DFT results

RuSi [Pm-3m, #221], V impurity, Δμ_i ≤ 0 and vacancy E_f ≥ 0 as the only bounds on the rich limits, no limits from other compounds by RPBE on r²SCAN geometries (remark: the same calculation in r2SCAN missed its lab check; the lone guest isn't fully relaxed; this route is in doubt) => equilibrium activation energy for diffusion by the Ru vacancy mechanism, relative to its most stable site (Ru-rich limit) 4.40 eV, activation energy for Ru-vacancy-mediated diffusion at equilibrium under Si-rich conditions, referenced to the most stable site 3.72 eV
Ru2Al3 [I4/mmm, #139], Ca impurity, Δμ_i ≤ 0 and vacancy E_f ≥ 0 as the only bounds on the rich limits, no limits from other compounds by RPBE on r²SCAN geometries (remark: the same calculation in r2SCAN missed its lab check) => equilibrium activation energy for diffusion by the Ru vacancy mechanism, relative to its most stable site (Ru-rich limit) 6.17 eV, activation energy for Ru-vacancy-mediated diffusion at equilibrium under Al-rich conditions, referenced to the most stable site 2.76 eV
RuAl [Pm-3m], dissolved Ga, rich limits set by the pure elements or spontaneous vacancies, ignoring other compounds by r2SCAN meta-GGA (remark: this method missed its lab check; this route is in doubt) => equilibrium activation energy for diffusion by the Ru vacancy mechanism, relative to its most stable site (Ru-rich limit) 4.94 eV, activation energy for Al-vacancy-mediated diffusion at equilibrium under Ru-rich conditions, referenced to the most stable site 5.60 eV, activation energy for Ru-vacancy-mediated diffusion at equilibrium under Al-rich conditions, referenced to the most stable site 2.50 eV, equilibrium activation energy for diffusion by the Al vacancy mechanism, relative to its most stable site (Al-rich limit) 8.86 eV
RuTi [Pm-3m, #221], Sc impurity, Δμ_i ≤ 0 and vacancy E_f ≥ 0 as the only bounds on the rich limits, no limits from other compounds by PBEsol on r²SCAN geometries (remark: the same calculation in r2SCAN missed its lab check; may not be converged with the cell's size; this route is in doubt) => equilibrium activation energy for diffusion by the Ru vacancy mechanism, relative to its most stable site (Ru-rich limit) 10.33 eV, activation energy for Ru-vacancy-mediated diffusion at equilibrium under Ti-rich conditions, referenced to the most stable site 5.80 eV